Computed values

| Crystal | Space group | Method | Result |
|---|---|---|---|
| CaAuZnGa₂ | No. 44 | r²SCAN | distance between the nearest gold and gallium atoms 2.52 Å; distance between the nearest zinc and gallium atoms 2.55 Å; NN Ga–Ga separation 2.57 Å; distance between the nearest calcium and gold atoms 3.21 Å |
| BaCaZr₂O₆ | No. 65 | r²SCAN | ⟨V_Bader⟩(Ba) 21.6 Å³; ⟨V_Bader⟩(Ca) 13.6 Å³; ⟨V_Bader⟩(Zr) 9.8 Å³; ⟨V_Bader⟩(O) 14.4 Å³ |
| V₄SnGeC₂ | No. 187 | r²SCAN | ΔHf -0.45 eV atom⁻¹ |
| Mn₂PtAu₆ | No. 12 | r²SCAN | 3d-projected electron count per Mn site in the occupied bands 5.5; centre of gravity of the occupied Mn 3d states with respect to the Fermi energy -3.45 eV; 5d-projected electron count per Pt site in the occupied bands 9.2; centre of gravity of the occupied Pt 5d states with respect to the Fermi energy -3.06 eV; 5d-projected electron count per Au site in the occupied bands 9.7; centre of gravity of the occupied Au 5d states with respect to the Fermi energy -4.67 eV |
| DyRu₂Ge₂ | No. 139 | r²SCAN | magnitude of CQ(Ge) 32.0 MHz; position of the highest-frequency peak in the germanium NQR spectrum 5.34 MHz |
| Sm₃Ru₂Ge₂ | No. 57 | r²SCAN | lightness (L*) 79; a* value 0.00; color parameter b* 1; CIELAB chroma C* 1 |
| Cs₅K₃I₈ | No. 166 | r2SCAN+rVV10 | distance between the nearest potassium and iodine atoms 3.58 Å; distance between the nearest cesium and iodine atoms 3.72 Å |
| Mg2ZrNbN4 | P2/m | r²SCAN | principal component of the electric field gradient at the zirconium site 0.48 ×10²¹ V/m²; asymmetry parameter of the electric field gradient at Zr 0.90; magnitude of CQ(Zr) 2.03 MHz; position of the highest-frequency peak in the zirconium NQR spectrum 0.546 MHz; principal component of the electric field gradient at the niobium site 2.62 ×10²¹ V/m²; asymmetry parameter of the electric field gradient at Nb 0.55 |
| AgTi₆S₁₂ | No. 12 | r²SCAN | principal component of the electric field gradient at the silver site -1.67 ×10²¹ V/m²; asymmetry parameter of the electric field gradient at Ag 0.27 |
| KAgPuBr5 | C2/c | r2SCAN+rVV10 | energy above the convex hull 72 meV per atom; energy of cohesion 3.43 eV atom⁻¹; theoretical density 4.79 g/cm3; formation enthalpy with spin-orbit coupling -1.510 eV atom⁻¹ |
| Pd₄SnSb | No. 12 | r²SCAN | ΔHf -0.42 eV atom⁻¹ |
| C₈H₁₂Cl₂N₂O₂ | No. 2 | r2SCAN+rVV10 | 2p-projected electron count per C site in the occupied bands 2.6; VBM-referenced center of mass of the occupied C 2p partial DOS -5.39 eV; 1s-projected electron count per H site in the occupied bands 0.7; VBM-referenced center of mass of the occupied H 1s partial DOS -5.41 eV; 2p-projected electron count per O site in the occupied bands 4.7; VBM-referenced center of mass of the occupied O 2p partial DOS -2.83 eV |